Calculated properties

At the PET-MAD-S 1.6 (machine-learned potential) level, cristobalite-type boron arsenate (space group I4̄) ((110) biaxial strain, ε = +1.2%) shows a lowest zone-center optical phonon frequency (negative if imaginary) of 206.0 cm⁻¹, a κ_l,avg (300 K) of 41.91 W/(m·K), a κ_ph(300 K) perpendicular to the c axis of 43.89 W/(m·K), a c-axis κ_lat at 300 K of 37.96 W/(m·K) and an isotropic average of the lattice thermal conductivity tensor at 300 K in the absence of isotopic disorder of 42.04 W/(m·K).